Computed values

low-density amorphous InGaZnO₄ (5.24 g/cm³), O atom (bonded to 3 In; 3.24 Å from the defect) at interstitial H (charge -1; as a hydroxyl; nearest metals Ga at 2.5 Å, Zn at 2.5 Å, In at 2.7 Å, Zn at 3.0 Å and In at 3.1 Å) by LAK on r2SCAN geometries (remark: such values missed their lab check; a learned potential made the glass; it may ionize in a larger cell; metals trap two of the electrons, and in HSE06 such forms are almost never as stable as charge +1; includes a lasting rearrangement of the glass) => ¹⁷O quadrupole coupling C_Q (eQV_zz/h) 5.23 MHz